First-principles data

crystal	space group	case	functional	integrated spin density summed over all C sites [electrons]	integrated spin density summed over all Si sites [electrons]	integrated spin density summed over all Ti sites [electrons]
4H-SiC	P63mc	Ti on Si's site next to a vacancy of C, 4H polytype, charge +1, spin 1/2, on the hexagonal site of C and the quasi-cubic site of Si, about Cs symmetry	r2SCAN on HSE06 geometries	0.20	0.40	0.40